First-principles data

According to HISS, Co2Sb3 [R-3c, #167] has a density of states within about 0.2 eV of the Fermi level of 0.430 states/eV per atom.